DFT results

| crystal | space group | system | method | result |
|---|---|---|---|---|
| hexagonal PdNi3 | P6_3/mmc, hexagonal | - | r2SCAN | N(E) within ~0.4 eV of EF 1.355 states/eV per atom; spin polarization around the Fermi energy -78.13 %; maximum local spin moment 0.784 μ_B |
| trigonal Au3CuIn | P3m1, trigonal | - | HSE06 | N(E) within ~0.4 eV of EF 0.278 states/eV per atom |
| tetragonal YNi2Si2 | P4/nmm, tetragonal | - | r2SCAN-L | N(E) within ~0.4 eV of EF 0.509 states/eV per atom |
| LaRh2Si2N | I4/mmm | - | optB88-vdW | N(E) within ~0.4 eV of EF 0.410 states/eV per atom |
| Ba4Pt2AuZn | P-6m2 | - | HSE06 | N(E) within ~0.4 eV of EF 0.596 states/eV per atom |
| In3AsSb2 | F222 | - | WC | N(E) within ~0.4 eV of EF 0.416 states/eV per atom |
| tetragonal CoSiGe | P4/mbm, tetragonal | (1+1) SL | r2SCAN | N(E) within ~0.4 eV of EF 0.370 states/eV per atom |
| orthorhombic PdGe | - | - | PBEsol | N(E) within ~0.4 eV of EF 0.270 states/eV per atom |